Computed values

compound	symmetry	system	method	remark	result
Hf(MeCp)2Me(OMe) adsorbed on bare W(110)	-	adsorbed without dissociation, 0.67/nm²	r²SCAN+rVV10	partly dissociated, with a bond stretched by over 18%	adsorption-induced deformation energy of the surface 0.42 eV; distortion energy of the adsorbate, E_dist,ads 5.09 eV; adsorbate-surface interaction energy E_int at the adsorbed geometry -9.44 eV
amorphous SiO2 with 4.1 OH groups/nm²	-	F atom (bonded to Si of the surface) of adsorbed atomic F, adsorbate coverage of 0.69 per nm²	r²SCAN on r²SCAN+rVV10 geometries	one small patch, and a learned potential made the glass; the surface is metastable, as it has a lower form; a bond of the surface opens	ground-state Bader charge of F -0.85 e; QTAIM charge of F in the presence of the core hole, including the hole's charge -0.01 e; gain in QTAIM electron population of the adsorbate due to the core hole (exaggerates the charge transfer) 0.16
loss of one H atom from adsorbed HCOOH to the Mo(110) surface, leaving HCOO* and H*, at a CO precoverage of 7.1 per nm²	-	in-plane cell area 1.12 nm²	harmonic transition-state theory on rev-vdW-DF2	this method missed its lab check on clean surfaces' barriers; the layer rearranges into a higher form than its reference, and a lower one may exist; any barrier to entering the layer is left out	log10 of the reactive sticking coefficient at 300 °C, neglecting site blocking by the layer 0.0
reaction TiCpCl3* → TiCl3* + (Cp)* on Si-terminated C54-TiSi2(111) precovered with 8.8 Si per nm²	-	in-plane cell area 1.36 nm²	r²SCAN+rVV10//rev-vdW-DF2	the same calculation in rev-vdW-DF2 missed its lab check on clean surfaces' barriers; it binds differently on the clean surface	ΔE_TS relative to the clean surface (gas-phase reference for both) 0.50 eV
NH2 on the (10-15) face of ruthenium precovered by 1,3-cyclohexadiene at 1.2 per nm²	-	1.69 nm² cell, chd: 1,3-cyclohexadiene	rev-vdW-DF2	this method missed its lab check on clean surfaces	energy of formation from NH3(g) and H2(g) -1.11 eV
monoclinic hafnium oxide	-	substitutional Nb impurity at the Hf site paired with an O-site vacancy, charge 0, spin 1/2, on the O site with 4 Hf at a mean 2.20 Å, about C1 symmetry, nucleus: Hf with 7 O at 2.04 to 2.24 Å, 3.4 Å from the atom with the most spin	DD-PBE0 on HSE06 geometries	hardly checked against measurements for such a metal; the isotropic part lacks core polarization	A_iso(¹⁷⁷Hf) 13.9 MHz; ¹⁷⁷Hf anisotropic hyperfine parameter b (A∥ = a + 2b) 0.30 MHz
N-incorporated SiO2 on 4H-SiC(11-20)	-	Si atom (bonded to 4 C at 1.88 to 1.94 Å; 3.4 Å from the defect's centre; 3.7 Å into the 4H-SiC from the interface) at interstitial H (charge +1; 3.3 Å into the 4H-SiC from the interface) in a stack	HSE06 ΔSCF	atoms' shifts narrowly missed their lab check; one small model of the interface; the frozen core made Si's shifts 12% too large in test molecules	Si 2p binding energy shift with respect to the same atom without the defect 0.53 eV
clean Co(0001) surface	-	surface Co atom (bonded to 9 Co, and to In of the adsorbate; level with the adsorbate-free surface's top heavy atom; one of 2 alike) beside reacted InCl3 (split into In (on Co) and 3 × Cl (on Co)), adsorbate coverage of 1.19 per nm²	PBEsol ΔSCF on r²SCAN+rVV10 geometries	its lab check passed, but had no case like this; other products may be lower; about the mean of a spin-split line	Co 2p3/2 relative binding energy (substrate line set to zero) -0.13 eV
wurtzite GaN	P63mc	Fe on Ga's site next to interstitial N, charge 0, spin 2, about Cs symmetry	DD-PBE0 on HSE06 geometries	-	net spin magnetization summed over all Fe sites 3.39 electrons; net spin magnetization summed over all Ga sites 0.08 electrons; net spin magnetization summed over all N sites 0.53 electrons
the reactant complex of the gas-phase ligand exchange TiHCl3 + BH3 → TiH2Cl2 + BH2Cl	-	singlet	ωB97M-V//ωB97X-D3(BJ)	not checked against measurements	298 K enthalpy referenced to the isolated reactants -170.5 kJ/mol
SrTiO3 in the amorphous state	-	reaction Sr-O + NH3 → Sr-NH2 + H-O of one molecule with one Sr-O bond, at one typical 2.5 Å bond of the attacked SrO8 unit, leaving-group O attached to 1 Ti and 3 Sr, its other bonds at 94°, 106° and 114° to this one	rev-vdW-DF2 on r²SCAN+rVV10 geometries	not checked against measurements; a learned potential made the glass; other bonds change too; the search is unsure in glasses with a metal	energy of the pre-reaction complex relative to the gas-phase molecule and the bare glass 0.88 eV
rhombohedral molybdenum disulfide	-	substitutional In impurity at the Mo site	DFT-HSE06	a charge may not be stable; not checked against measurements	E_c − ε(3-/2-) 0.05 eV
AlSc	Pm-3m, No. 221	substitutional Pt impurity at the Sc site	optB86b-vdW on r²SCAN geometries	not checked against measurements; may not be converged with the cell's size	dissolution energy of Pt with elemental bulk Pt and Sc as reference states -0.65 eV
C at the coincidence interface of Mo(110) with two sheets of graphene	-	solute coverage of one atom per 1.12 nm², surface unit cells matched 16:22, relative rotation 6.2°, -0.1% and -2.6% strain on graphene	rev-vdW-DF2	not checked against measurements; an idealized interface, with no sites tried inside the graphene	solute binding energy at the most stable site relative to an interstitial site in bulk Mo, negative if bound -1.76 eV
α-alumina	-	substitutional Si impurity at the Al site paired with a substitutional Zr impurity at the Al site, charge -1, spin 1/2, about C1 symmetry, nucleus: Al with 6 O at 1.71 to 2.15 Å, 3.38 Å from the atom with the most spin	PBEsol on HSE06 geometries	this charge is never the stable one; the isotropic part lacks core polarization	isotropic component of the aluminum-27 hyperfine interaction 33.8 MHz; ²⁷Al dipolar hyperfine coupling b (A_∥ = a_iso + 2b) 0.91 MHz
reaction AsCl2(NiPr2)(g) + e⁻ → AsCl2(g) + NiPr2⁻(g)	-	-	ωB97M-V//ωB97X-D3(BJ)	not checked against measurements	reaction threshold energy from thermochemistry at 0 K 1.80 eV
Ho-doped monoclinic ZrO2 (P21/c) with Ho on 18.8% of cation sites and charge-compensating vacancies on 4.69% of O sites	-	fully relaxed Zr26Ho6O61 supercell, one special quasi-random structure	r²SCAN+rVV10	-	average Bader charge of Ho 2.20 e; average Bader charge of Zr 2.67 e; average Bader charge of O -1.35 e
wurtzite GaN with 8.33% Zn and 8.33% Hf on the cation sublattice	-	(0001) thin film, -2% epitaxial strain, one Ga40Zn4Hf4N48 SQS supercell, lowest unconstrained path found for ferroelectric switching of 48 f.u.	HSE06 on r²SCAN+rVV10 geometries	-	theoretical band gap E_g (at the transition state) 2.92 eV
otherwise clean Si(001)-2×1 with rebonded SB steps	-	reaction GeH3* → GeH2* + H* (decomposition of an adsorbed fragment; the group's H moves to a surface Si atom that is two bonds from its site, and its Ge atom bonds to a surface Si atom that is bonded to its site) at two neighbouring rebonded atoms at a step's foot (Si-GeH3 and Si-H), 4.73 nm² cell	r²SCAN+rVV10	a bare dimer is flat rather than buckled in some state; its electronic state is in doubt; the steps were kept buckled, though a level form with spins is lower in some methods	bond distance of the new H-Si bond in the product state 1.49 Å; bond distance of the new Ge-Si bond in the product state 2.39 Å
otherwise clean GaN(10-10) with one Sc placed in the nearest top site of like kind that is not bonded to the site	-	reaction H* + H* → H2(g) (recombinative desorption) at two bonded surface atoms (Ga-H and N-H), A = 1.32 nm² per surface cell	r²SCAN+rVV10	-	ZPE correction to the barrier -0.18 eV; zero-point vibrational energy (ZPVE) correction to the reaction energy for forming the separated products -0.23 eV
elementary step SiH3CH3* ⟶ CH3* + SiH3* on Mo3Si(110) (Si termination) precovered with 3.7 N(CH3)2/nm²	-	in-plane cell area 1.35 nm²	harmonic transition-state theory on r²SCAN+rVV10//rev-vdW-DF2	the same calculation in rev-vdW-DF2 missed its lab check on clean surfaces' barriers; the layer rearranges into a higher form than its reference, and a lower one may exist; the search may have missed a lower arrangement of the layer	decadic logarithm of the forward rate coefficient in s⁻¹ at 200 °C 0.0; decadic logarithm of the forward rate coefficient in s⁻¹ at 300 °C 2.2; decadic logarithm of the forward rate coefficient in s⁻¹ at 400 °C 3.7; log10 of the reverse reaction rate per site in s⁻¹ at unit coverages and 300 °C 9.0; log10 of the reactive sticking coefficient at 300 °C, neglecting site blocking by the layer -4.4
the gas-phase dissociative ionization e⁻ + Fe(iPr-amd)2 → Fe(iPr-amd)⁺ + iPr-amd + 2 e⁻	-	iPr-amd: N,N'-diisopropylacetamidinato	PBE0-D3(BJ)//ωB97X-D3(BJ)	not checked against measurements	reaction threshold energy from thermochemistry at 0 K 9.88 eV
gas-phase oxidative addition Ir(MeCp) + HBr → IrH(MeCp)Br	-	-	ωB97X-D3(BJ)	-	Hirshfeld charge of Ir in the first reactant 0.03 e; bond distance d(Br–H) (reactant 2, reacting bond) 1.42 Å; Mayer bond index for the Br-H bond that reacts in the second reactant 0.99; Hirshfeld charge on Br in the second reactant -0.10 e
the aqueous oxidation of the Si-Si bond of Si(SiH3)(OH)2-SiH3 (a cluster model of silicon) by ClO⁻	-	3 further explicit waters, etchant at 1 mol/L, one-step oxidation	ωB97M-V/C-PCM//B3LYP-D4	this method missed its lab check; only the oxidant's O transfer was searched, and its Cl transfer may be much faster	free energy of activation ΔG_act (25 °C, max. rise from reactants or any prior minimum) 37.3 kJ/mol; lg(k/s⁻¹) per bond from Eyring theory at 25 °C and c(etchant) = 1 mol/L 6.3